DFT results

Q: What does HSE06-D3(BJ)//r2SCAN+rVV10 give for the reaction [C6H5N]H* + Ru(EtCp)2 → [C6H5N]Ru(EtCp)* + EtCpH (Ru(EtCp)2 = bis(ethylcyclopentadienyl)ruthenium) at a full inhibitor layer of aniline (bound by aniline → C6H6N* + H*; 1.7 per nm²) on bare amorphous HfO2 (1.19 nm² cell) (remark: not checked against measurements; crowded by its periodic images; one patch of a glass that a learned potential made)?
A: The transition-state energy relative to the adsorbed state is 3.58 eV.